DFT results

single gas-phase pair of neutral Cl and K atoms, most stable electronic state found, plus sign indicates excess positive charge on the K side by scalar-relativistic r2SCAN -> electric dipole moment at an internuclear distance of 0.45 Å 3.30 D, electric dipole moment at an internuclear distance of 0.5 Å 3.18 D, electric dipole moment at an internuclear distance of 0.6 Å 2.21 D, electric dipole moment at an internuclear distance of 0.7 Å 0.95 D, electric dipole moment at an internuclear distance of 0.8 Å 0.98 D, electric dipole moment at an internuclear distance of 0.9 Å 0.91 D
oxygen vacancy near the a-SiO₂/a-InGaZnO₄ interface (model 2), 5.7 Å from interface 1 in a-SiO₂, coordinated by 2 Si by TASK (remark: one site in one model; the same calculation in HSE06 missed its lab check) -> Et − Ev (+2/0), a-InGaZnO₄ 1.14 eV